{"formula": "AsGaInP", "sg": "Pmm2", "case": "(010)-oriented surface, 6.1 Å film", "xc": "HISS", "VBM depth below vacuum [eV]": 5.51}
{"formula": "chromium disulfide", "sg": "R3m", "case": "two-dimensional structure, 1 layer", "xc": "r2SCAN+D3(BJ)", "electron band mass [m₀]": 0.83}
{"formula": "ordered Mg0.875Zn0.125O", "sg": "Cm", "xc": "HSE06", "lattice parameter along the a axis [angstrom]": 21.11, "b-axis lattice constant [angstrom]": 3.279, "unit-cell edge length c [angstrom]": 5.672}
{"formula": "Y2Rh2In", "sg": "Immm", "xc": "r2SCAN+D3(BJ)", "volume per atom [Å3/atom]": 20.9}
{"formula": "BaAu", "sg": "Pnma", "xc": "rMS-RPBEl", "electronic DOS in a window of about ±0.2 eV centered on the Fermi energy [states/eV per atom]": 0.627}
{"formula": "I2O7Ti", "sg": "Cmc2_1", "case": "nitrogen atom occupying an oxygen lattice site (NO) (site 1 of 4), 1 in 28", "xc": "HSE06", "remark": "doubtful", "calculated max. energy gap near EF [eV]": 1.439}
{"formula": "CuHfSn", "sg": "P31m", "case": "lithium atom occupying a copper lattice site (LiCu), 1 in 9", "xc": "PET-MAD-S 1.6 (machine-learned potential)", "ΔE_sub [eV]": -0.30}
{"formula": "Hf6PtSn", "sg": "Pm-3", "case": "neutral hafnium on the platinum site (HfPt), 32-atom cell, from the pure elements", "xc": "r2SCAN+SOC", "remark": "doubtful: it includes the strain energy of another functional's geometry", "E_f [eV]": 3.54}